Computed values

Formula; Symmetry; Method; Remark; E_form [eV/atom]
CsKGe2F6; #6; r2SCAN+D3(BJ)-ATM+SOC; -; -2.6
Sn3S2I2; #12; PET-MAD-S 1.6 (machine-learned potential); -; -0.5
PbGeSi6; #160; HSE06; doubtful: it includes the strain energy of another functional's geometry; 0.2
Ca2Hf3ZrIr4; #21; LDA; doubtful: it includes the strain energy of another functional's geometry; -0.7
MgCaGe2P4; #82; PET-OMat-S (machine-learned potential); -; -0.4
La5NaS8; I-4; vdW-DF-cx; doubtful: it includes the strain energy of another functional's geometry; -2.3
Cs2LiInF6; #164; LDA; -; -2.9
MoRu2Ni; #187; r2SCAN; -; 0.2
B3AlN3As; #8; r2SCAN; -; -0.6
Li4TiSnN4; C2/m; MACE-MPA-0 (machine-learned potential); -; -0.6
Ca3PbS4; P4/mmm; PET-OMat-S (machine-learned potential); -; -1.7
La2RhPtGa6; #38; r2SCAN; -; -0.8